Simulation summary

compound & symmetry & case & theory & remark & result \\
\hline
ordered W0.5Mo0.5Te0.5SSe0.5 & Pm, no. 6 & - & rVV10 & doubtful: it relaxed to a cell whose proportions differ from the given one's by over 8% & orientationally averaged effective hole mass (harmonic average) 1.101 m_e; Voigt–Reuss–Hill shear modulus 30.45 GPa; Young's modulus (Voigt–Reuss–Hill average) 75.46 GPa; maximum phonon frequency at Γ (simulation cell) 388.1 cm^-1; alloy formation enthalpy from the R3m parent compounds WMoS3Se and WMoTe3Se 6.059 meV per atom; Poisson's ratio (Voigt–Reuss–Hill average) 0.239 \\
orthorhombic perovskite YLaO3 & - & under biaxial strain of +2.4% in the (001) plane, other dimensions fixed & PBEsol & - & elastic strain energy 16.39 meV per atom; mean in-plane normal stress in the tension-positive convention 6.937 GPa \\
ordered Mg0.2Zn0.8Te0.8S0.2 & I-4, no. 82 & - & HSE06 & - & theoretical energy band gap 2.4 eV \\
AlMoTi2N2 & Imm2, no. 44 & - & r2SCAN & - & lattice parameter a 4.097 Å; b lattice parameter 4.211 Å; cell parameter along the c axis 8.354 Å; calculated density 5.684 g/cm3; average nearest-neighbour interatomic distance 2.009 Å; distance from titanium to the closest atom in its first coordination shell 2.041 Å \\
ordered Mg0.25Cd0.75Te0.25S0.75 & Cm, no. 8 & - & HSE06 & - & maximum phonon frequency at Γ (simulation cell) 331.1 cm^-1; alloy formation enthalpy from the I-42m parent compounds MgCd3Te4 and MgCd3S4 25.19 meV per atom \\
ordered MoS0.5Te1.5 & P-3m1, no. 164 & - & optPBE-vdW & - & formation energy from the elements -0.4 eV per atom \\
MgZnCd2Te4 & Cm & +1.5% biaxial strain in the (010) plane & PBEsol & - & lowest q = 0 optical phonon frequency ν_opt (minus sign if imaginary) 31.46 cm^-1 \\
zircon-type LuPO4 & I41/amd, no. 141 & uniaxially strained by +3% along [001] & PET-OMat-S (machine-learned potential) & - & elastic strain energy 9.025 meV per atom; σ_uniaxial (tensile > 0) 7.985 GPa \\
ordered In0.75Al0.25P0.5Sb0.5 & Cm, no. 8 & - & PBEsol & - & lowest q = 0 optical phonon frequency ν_opt (minus sign if imaginary) 32.44 cm^-1 \\
Ti3S4Te2 & P3m1, no. 156 & using the Zr3S4Te2 cell parameters & rVV10 & doubtful & lowest q = 0 optical phonon frequency ν_opt (minus sign if imaginary) -109.8 cm^-1 \\
ordered MoGe0.5Sn0.5 & R-3m, no. 166 & - & HISS & - & lowest q = 0 optical phonon frequency ν_opt (minus sign if imaginary) -72.91 cm^-1 \\
K3RbPd2H4 & Amm2 & - & MACE-MPA-0 (machine-learned potential) & - & volume per atom 22 Å3/atom \\
Ca3BeN2O & P4/mmm & - & r2SCAN & - & orientationally averaged effective hole mass (harmonic average) 0.754 m_e \\
CaMg2Bi2 & P-3m1 & - & LDA & - & theoretical energy band gap 0.6 eV \\
Sc2ZnTiO6 & R-3 & - & HSE06 & - & volume per atom 11 Å3/atom \\
InVO4 & Cmcm & - & PBE0 & - & theoretical Eg (direct) 5.426 eV \\
Zn2Pt2LaCa & P-3m1, no. 164 & using the SrLaPt2Zn2 cell parameters & r2SCAN & - & theoretical energy band gap 0.0 eV \\
Cs2SrOsO6 & Fm-3m & - & r2SCAN & - & calculated density 6.296 g/cm3; average nearest-neighbour interatomic distance 2.176 Å; lattice parameter a 8.771 Å; mean Cs-site bond distance (CN = 12) 3.119 Å \\
AgSrSCl & P4/nmm, no. 129 & - & MS2 & doubtful: it includes the strain energy of another functional's geometry & formation energy from the elements -1.5 eV per atom \\
InCuZr & P63mc, no. 186 & - & WC & without LO-TO splitting & maximum zone-center phonon frequency (no LO-TO splitting) 227 cm^-1 \\
Pd6TaMg & P4/mmm, no. 123 & - & PBEsol & - & lowest q = 0 optical phonon frequency ν_opt (minus sign if imaginary) 111.3 cm^-1; phonon-limited in-plane resistivity ρab at 300 K 12.20 μΩ·cm; phonon-limited resistivity along the c axis at 300 K 29.02 μΩ·cm; electron-phonon interaction constant lambda 0.191; electron mean free path at 300 K 20.77 nm \\
BiAlCsH & P3m1, no. 156 & - & r²SCAN+D3(BJ)-ATM & doubtful & orientationally averaged effective hole mass (harmonic average) 0.142 m_e \\
Mg2RuCd & Imm2 & - & HSE06 & - & theoretical energy band gap 0.0 eV \\
NiAgAl2 & Fm-3m & - & HSE06 & - & DOS within ~0.2 eV of EF 0.182 states/eV per atom; average vF 13.67 10⁵ m/s; Voigt–Reuss–Hill shear modulus 43.79 GPa; Young's modulus (Voigt–Reuss–Hill average) 118.6 GPa; c11 161.7 GPa; c12 122.8 GPa \\
Al6Mn3VNb2 & Imm2, no. 44 & - & HISS & doubtful & conduction-band effective mass 0.78 m_e \\
Al3CuIr2Y3 & P-62m, no. 189 & - & r²SCAN+rVV10 & - & DOS within ~0.2 eV of EF 0.478 states/eV per atom \\
Ag2PdNiO4 & P2/m, no. 10 & under biaxial strain of +2% in the (001) plane, other dimensions fixed & r²SCAN+rVV10 & - & elastic strain energy 9.613 meV per atom; mean in-plane normal stress in the tension-positive convention 5.991 GPa \\
Cu5Rh & Cmmm, no. 65 & sheared by +3.6% between the [100] and [001] axes & HSE12s & - & theoretical energy band gap 0.0 eV \\
CuPtLa2 & Amm2, no. 38 & biaxially strained by -2.4% in the (100) plane & LAK & - & DOS within ~0.2 eV of EF 0.854 states/eV per atom; average vF 4.074 10⁵ m/s \\
WTiSTe3 & Cm, no. 8 & - & rVV10 & - & theoretical energy band gap 0.0 eV \\
AlCuMo & I4mm, no. 107 & - & WC & - & DOS within ~0.2 eV of EF 0.512 states/eV per atom; average vF 4.734 10⁵ m/s \\
CuAu-ordered InCuS2 & P-4m2, no. 115 & under biaxial strain of +3% in the (110) plane, other dimensions fixed & HSE06 & - & average nearest-neighbour interatomic distance 2.431 Å; distance from indium to the closest atom in its first coordination shell 2.514 Å; longest In bond length in the first coordination shell 2.514 Å \\